Computed values

With LDA, we obtain for a free-standing 2D crystal of monoclinic MnP₂GeSe₆ [C2, no. 5] (2 monolayers) a magnetic moment per atom of 0.50 μ_B/atom.

With GGA-PBE, we obtain for tetragonal intermetallic RhCoAl₂ [P4/mmm, no. 123] a magnetic moment per atom of 0.06 μ_B/atom.

Calculations on a L10 NiFe(110) slab (t_film = 10.5 Å) with LDA yield a magnetic moment per atom of 1.61 μ_B/atom.

Calculations on a free-standing 2D crystal of V₂F₃Br₃ with rVV10 yield a magnetic moment per atom of 0.50 μ_B/atom.